First-principles data

crystal & space group & method & Voigt–Reuss–Hill shear modulus [GPa] & Young's modulus E in the Hill approximation [GPa] & C11 [GPa] & C12 [GPa] & C13 [GPa] & C33 [GPa] \\
\hline
Ga3InCu4O8 & P-3m1 & SevenNet-l3i5 (machine-learned potential) & 49.10 & 132.6 & 192.1 & 87.09 & 108.7 & 427.9 \\